Simulation summary

RhF adsorbed on Rh(111) with an N precoverage of 6.0 nm⁻² (1.01 nm² surface supercell) was studied in rev-vdW-DF2 (remark: the layer has a lower arrangement that the search missed), where its shortest bond from adsorbate Rh to surface Rh equals 2.63 Å and its Rh–F bond distance in the adsorbate equals 1.90 Å.